We ran transition-state theory on RPBE with PBEsol's prefactor on a single Cr adatom on Ru(10-10) (remark: the same calculation in r2SCAN+rVV10 missed its lab check on barriers; the slab's magnetism may be an artefact) and found that its single-path hopping rate in the second most favorable direction at 25 °C is 0.0040 s⁻¹, its single-path hopping rate in the second most favorable direction at 100 °C is 3.6 s⁻¹, its single-path hopping rate in the second most favorable direction at 250 °C is 8200 s⁻¹ and its single-path hopping rate in the second most favorable direction at 400 °C is 600000 s⁻¹.
We ran transition-state theory on r²SCAN+rVV10 with PBEsol's prefactor on Zr_1 on W(211) (remark: this method missed its lab check on barriers; the program warned about an electronic state; the slab's magnetism may be an artefact) and found that its single-path hopping rate in the second most favorable direction at 25 °C is 2.6e-35 s⁻¹, its single-path hopping rate in the second most favorable direction at 100 °C is 8.1e-26 s⁻¹, its single-path hopping rate in the second most favorable direction at 250 °C is 5.3e-15 s⁻¹ and its single-path hopping rate in the second most favorable direction at 400 °C is 5.3e-09 s⁻¹.
We ran transition-state theory on PBEsol with r²SCAN+rVV10's prefactor on Hf_1 on Mo(211) (remark: the same calculation in r2SCAN+rVV10 missed its lab check on barriers) and found that its single-path hopping rate in the second most favorable direction at 25 °C is 8.7e-32 s⁻¹, its single-path hopping rate in the second most favorable direction at 100 °C is 4.9e-23 s⁻¹, its single-path hopping rate in the second most favorable direction at 250 °C is 4.7e-13 s⁻¹ and its single-path hopping rate in the second most favorable direction at 400 °C is 1.6e-07 s⁻¹.
When an adsorbed Na monomer on Ge(100)-(2×1) with one H at each end of every surface dimer is calculated with transition-state theory on r²SCAN+rVV10 (remark: this method missed its lab check on barriers; it lies within the top layers, so is no ordinary adatom; may depend on the cell and k-mesh), the single-path hopping rate in the second most favorable direction at 25 °C is 1.3e+06 s⁻¹, the single-path hopping rate in the second most favorable direction at 100 °C is 1.9e+07 s⁻¹, the single-path hopping rate in the second most favorable direction at 250 °C is 4.4e+08 s⁻¹ and the single-path hopping rate in the second most favorable direction at 400 °C is 2.5e+09 s⁻¹.
When a single Bi adatom on clean NiSi(010) (Pnma setting with b as the shortest axis) is calculated with transition-state theory on rev-vdW-DF2 with r²SCAN+rVV10's prefactor (remark: the same calculation in r2SCAN+rVV10 missed its lab check on barriers; the thin slab distorts; the surface is metastable, as it has a lower form), the single-path hopping rate in the second most favorable direction at 25 °C is 100 s⁻¹, the single-path hopping rate in the second most favorable direction at 100 °C is 12000 s⁻¹, the single-path hopping rate in the second most favorable direction at 250 °C is 2.5e+06 s⁻¹ and the single-path hopping rate in the second most favorable direction at 400 °C is 4.8e+07 s⁻¹.
We ran transition-state theory on PBEsol on W_1 on Rh(110) (remark: the same calculation in r2SCAN+rVV10 missed its lab check on barriers; the adatom is metastable, as it's lower once it enters or rearranges the surface) and found that its single-path hopping rate in the second most favorable direction at 25 °C is 2.4e-29 s⁻¹, its single-path hopping rate in the second most favorable direction at 100 °C is 3.9e-21 s⁻¹, its single-path hopping rate in the second most favorable direction at 250 °C is 8.6e-12 s⁻¹ and its single-path hopping rate in the second most favorable direction at 400 °C is 1.3e-06 s⁻¹.
When a Ga adatom on bare RuAl(110) is calculated with transition-state theory on rev-vdW-DF2 (remark: the same calculation in r2SCAN+rVV10 missed its lab check on barriers), the single-path hopping rate in the second most favorable direction at 25 °C is 0.042 s⁻¹, the single-path hopping rate in the second most favorable direction at 100 °C is 27 s⁻¹, the single-path hopping rate in the second most favorable direction at 250 °C is 43000 s⁻¹ and the single-path hopping rate in the second most favorable direction at 400 °C is 2.6e+06 s⁻¹.
We ran transition-state theory on rev-vdW-DF2 with r²SCAN+rVV10's prefactor on an isolated Cl adatom on clean wurtzite ZnO(10$\bar{1}$0) (remark: the same calculation in r2SCAN+rVV10 missed its lab check on barriers) and found that its single-path hopping rate in the second most favorable direction at 25 °C is 3.3e-06 s⁻¹, its single-path hopping rate in the second most favorable direction at 100 °C is 0.018 s⁻¹, its single-path hopping rate in the second most favorable direction at 250 °C is 330 s⁻¹ and its single-path hopping rate in the second most favorable direction at 400 °C is 76000 s⁻¹.